At the r²SCAN+rVV10 level, atomic N adsorbed on bare Ge(111), with adatoms and rest atoms (2×2) (adsorbate surface density 0.60 × 10¹⁸ m⁻²) (remark: a bond of the surface opens) shows a shortest interfacial N-Ge bond, adsorbate N to substrate Ge of 1.71 Å.